DFT-r2SCAN run on MgPbSe2 (No. 2), neutral selenium vacancy (VSe) (next to 2 Mg and 4 Pb), 32-atom cell finished: mean outward relaxation of the nearest neighbours around the defect = -0.129 angstrom, maximum host-atom displacement = 0.428 angstrom